We ran DFT (r2SCAN) on Co2GeB (space group P-6m2) and found that its ρ is 8.05 g/cc, its cohesive energy per atom is 4.80 eV/atom and its electronic DOS g(E_F) is 0.352 per eV per atom.

We ran DFT (r2SCAN) on monoclinic Ru5B2 (space group C2/c) and found that its ρ is 10.87 g/cc, its ΔE vs. competing phases is 122 meV atom⁻¹, its cohesive energy per atom is 6.35 eV/atom and its electronic DOS g(E_F) is 0.88 per eV per atom.

We ran DFT (r2SCAN) on orthorhombic HfSi3 (space group Cmcm) and found that its ρ is 6.37 g/cc, its ΔE vs. competing phases is 195 meV atom⁻¹, its cohesive energy per atom is 5.33 eV/atom and its electronic DOS g(E_F) is 0.32 per eV per atom.

We ran DFT (r2SCAN) on monoclinic Y2Zn2TaN5 (space group Cm) and found that its ρ is 6.95 g/cc and its ΔE vs. competing phases is 41 meV atom⁻¹.

We ran r²SCAN+rVV10 on monoclinic Cr2IrSe5 (space group C2/c) and found that its ρ is 7.41 g/cc, its ΔE vs. competing phases is 98 meV atom⁻¹, its cohesive energy per atom is 4.15 eV/atom and its electronic DOS g(E_F) is 0.08 per eV per atom.

When tetragonal Fe4CoAl4Ge (space group P4/m) is calculated with DFT (r2SCAN), the ρ is 6.32 g/cc, the cohesive energy per atom is 4.34 eV/atom and the electronic DOS g(E_F) is 0.379 per eV per atom.

We ran DFT (r2SCAN) on orthorhombic TcTe2O6 (space group Pmmn) and found that its ρ is 6.00 g/cc, its ΔE vs. competing phases is 77 meV atom⁻¹ and its cohesive energy per atom is 4.29 eV/atom.

We ran r²SCAN+rVV10 on monoclinic K5Ti6Te12 (space group Pm) and found that its ρ is 4.79 g/cc, its ΔE vs. competing phases is 14 meV atom⁻¹, its cohesive energy per atom is 3.80 eV/atom and its electronic DOS g(E_F) is 0.20 per eV per atom.

When CuAl2-type iron distannide is calculated with DFT (r2SCAN), the ρ is 8.45 g/cc, the cohesive energy per atom is 3.60 eV/atom and the electronic DOS g(E_F) is 0.184 per eV per atom.

We ran r²SCAN+U on monoclinic CuV2O4 (space group C2/c) and found that its ρ is 5.14 g/cc and its ΔE vs. competing phases is 64 meV atom⁻¹.

When rhombohedral V3CS2 (space group R-3m) is calculated with DFT-PBEsol, the ρ is 5.52 g/cc, the ΔE vs. competing phases is 28 meV atom⁻¹ and the electronic DOS g(E_F) is 0.72 per eV per atom.

When monoclinic AlSn2Se5F (space group Cm) is calculated with r²SCAN+rVV10, the ρ is 5.01 g/cc, the ΔE vs. competing phases is 57 meV atom⁻¹, the cohesive energy per atom is 3.79 eV/atom and the electronic DOS g(E_F) is 0.07 per eV per atom.